PBEsol ΔSCF on r2SCAN+rVV10 geometries predicts that a C atom (bonded to 2 O and C) of intact adsorbed tBuCOOH on hydroxylated monoclinic ZrO2(-111), with 4.5 bridging OH per nm² (coverage 0.75 per nm²) (remark: its lab check passed, but had no case like this; at best metastable, as a reacted form is lower; less sure, as electrons probably drifted into a level that the hole pulls down) has a core-level C 1s binding energy (from the vacuum level of the adsorbate-free surface, calibrated to one measured line) of 293.58 eV.
PBE0-D3(BJ)//ωB97X-D3(BJ) predicts that the gas-phase protolysis TaH3Cp2 + CH3CH2OH → TaH3(CH3CH2O)Cp + CpH (remark: the same calculation in ωB97M-V missed its lab check on activation energies; part of the path wasn't followed, so the barrier may be higher) has an activation enthalpy at 298 K (from separated reactants, singlet path) of 127.2 kJ/mol.